Calculated properties

Compound & Symmetry & Functional & Index of refraction along a at a wavelength of 589 nm & Real part of the refractive index for E ∥ b at 589 nm & Real part of the refractive index for E ∥ c at 589 nm \\
\hline
Li$_{2}$VO$_{2}$(PO$_{4}$) & #33 & r2SCAN shifted to the HSE06 gap & 1.89 & 1.96 & 1.89 \\